Computed values

[DFT-HSE06] Ag5Cu3 (P2/m), +1.6% biaxial strain in the (001) plane, other dimensions held: calculated band gap Eg = 0.00 eV
[DFT-r2SCAN] gamma-lead tetragermanate: ΔEf = -1.74 eV/atom